DFT results

Within r2SCAN and r2SCAN+rVV10, Ba$_3$Ge$_4$P$_6$ (space group P2$_1$/m) (remark: has imaginary modes) is found to have an ε$_{inf}$ of 9.48, a refractive index (RI) of 3.08, a n$_{max}$ − n$_{min}$ of 0.172, a sub-bandgap reflectance of 0.260, an α$_{el}$ of 57.7 Å³ per formula unit and a highest polar LO phonon frequency of 383 cm⁻¹.